Computed values

Task: estimate the DFT (LDA) result for CsAuC2 [P42/mmc] (remark: doubtful: it includes the strain energy of another functional's geometry).
Answer: formation energy 0.31 eV/atom